{"formula": "amorphous InGaZnO4", "case": "O atom (neighbours Ga at 1.91 Å (which has 4 O), Zn at 2.09 Å (5 O), Zn at 2.12 Å (4 O), In at 2.17 Å (5 O); 2.63 Å from the defect) at an O vacancy holding one H (charge +1; as H on metal; the missing O was bonded to 2 In and 2 Zn; nearest metals In at 2.0 Å, Zn at 2.2 Å, Zn at 2.2 Å, In at 2.6 Å and Zn at 3.2 Å)", "xc": "LAK on r2SCAN geometries", "remark": "such values missed their lab check; a learned potential made the glass", "quadrupole coupling C_Q of ¹⁷O [MHz]": 1.91, "field-gradient asymmetry η": 0.82}